Calculated properties

Formula & Case & Theory & Remark & Result \\
\hline
amorphous InGa3Zn2O8 capped with amorphous HfO2 & O vacancy with 2 N in place of 2 O beside it (charge 0; 0.2 Å into the amorphous InGa3Zn2O8 from the interface; nearest its centre are N at 1.2 Å, Ga at 1.2 Å and Hf at 1.8 Å) in a stack & PBEsol on HSE06 geometries & atoms' shifts narrowly missed their lab check; one small model of the interface; includes a wider rearrangement of the stack; atoms move off their sites & initial-state Ga 2p binding energy shift due to the defect, for a single atom 1.2 Å from the defect centre 0.04 eV; initial-state Hf 4f binding energy shift due to the defect, for a single atom 1.8 Å from the defect centre -0.54 eV; initial-state Zn 2p binding energy shift due to the defect, for a single atom 2.4 Å from the defect centre 0.48 eV; defect-induced initial-state O 1s binding-energy shift for one atom 2.7 Å from the defect center (lower-valued of 2 site types at that distance) -0.16 eV; initial-state ΔBE(O 1s) due to the defect (single atom, higher ΔBE of 2 site types 2.7 Å from defect center) 0.57 eV; initial-state O 1s binding energy shift due to the defect, for a single atom 2.8 Å from the defect centre -0.37 eV \\
SiHI3 on Ni-terminated δ-Ni2Si(100) (b < a < c setting) with 2.9 PF3 nm⁻² preadsorbed & A = 1.05 nm² & rev-vdW-DF2 & the layer rearranges into a higher form than its reference, and a lower one may exist; an adsorbate has partly split; an adsorbed state may be short-lived & minimum adsorbate–surface I–Ni distance 2.54 angstrom; minimum adsorbate–surface Si–Ni distance 2.23 angstrom; minimum adsorbate–surface H–Ni distance 1.57 angstrom; length of the longest I-Si bond within the adsorbed species 3.13 angstrom; d_Si–H of the adsorbed species 1.74 angstrom \\
clean monoclinic HfO2(-111) surface & C atom (bonded to O and W; one of 5 alike) of intact adsorbed W(CO)6, θ = 0.76 nm⁻² & r2SCAN ΔSCF on r2SCAN+rVV10 geometries & its lab check passed, but had no case like this & EB(C 1s) (adsorbate-free surface E_vac = 0, calibrated to one experimental line) 292.21 eV \\
alpha-GaN & nearest-neighbor In_Ga–Li_Ga pair, charge -1, spin 1/2, about Cs symmetry, nucleus: Ga with 4 N at 1.93 to 1.96 Å, 1.94 Å from the atom with the most spin, mean of 2 alike & r2SCAN on HSE06 geometries & - & nuclear quadrupole coupling constant (NQCC) of gallium-69 14.6 MHz; Voronoi spin population of the atom -0.006 electrons \\
thermal ALD of NiAl on Al-terminated NiAl(100) from NiCp(NO), then Al(N(CH3)2)3, then H2 & doses: 10 Pa for 2 s then 100 Pa for 10 s then 100 Pa for 10 s, with 5 s purges & a mean-field microkinetic model on RPBE//rev-vdW-DF2 (worse than guessing on published processes) & this model missed its lab check; growth from the precursor alone may be false; the precursor already loosens a ligand as it lands; the model has no sink for the precursor's carbon, so any that stays limits growth; saturation is unsure, as dense layers rebuild the surface; no growth of NiAl, with solid Al2O3 favoured; that may be false, as this functional puts deposition too far uphill; not yet steady & net Al deposition per ALD cycle at 400 °C 0.00 atoms/nm²; net Ni deposition per ALD cycle at 400 °C 0.018 atoms/nm² \\
CH3CH(CH3)O(ads) → CH3C(CH3)O(ads) + H(ads) on the Pt(111) surface & - & harmonic transition-state theory on r2SCAN+rVV10//rev-vdW-DF2 & the same calculation in rev-vdW-DF2 missed its lab check on barriers & base-10 logarithm of the forward reaction rate constant in s⁻¹ at 200 °C 11.2; base-10 logarithm of the forward reaction rate constant in s⁻¹ at 300 °C 11.5; base-10 logarithm of the forward reaction rate constant in s⁻¹ at 400 °C 11.8; log10(k_rev/s⁻¹) at 300 °C, per site at unit coverages 5.1 \\
HfO2/SiO2 bilayer on (001) silicon & O atom (bonded to 2 Si at 1.62 Å with an angle of 147°; 3.4 Å from the defect's centre; 2.5 Å into the amorphous SiO2 from the Si/SiO2 interface at the channel's upper face) at a Si dangling bond (backed by two Si and one O) with added NH2 (charge 0; 0.2 Å into the amorphous SiO2 from the Si/SiO2 interface at the channel's upper face) in a stack & r2SCAN ΔSCF on HSE06 geometries & atoms' shifts narrowly missed their lab check; one small model of the interface & O 1s core-level shift relative to the same atom in the defect-free structure 0.10 eV \\
β-Si3N4(0001) with 6.0 NH2 and 6.0 NH per nm² & N atom (in a molecule with no bond to the surface; bonded to H, N and C; donating an H bond to N) of intact adsorbed benzotriazole, coverage 0.67 per nm² & PBEsol ΔSCF on r2SCAN+rVV10 geometries & not checked against measurements & core-level N 1s binding-energy shift (relative to N bonded to H, C and N in gaseous benzotriazole) -2.30 eV \\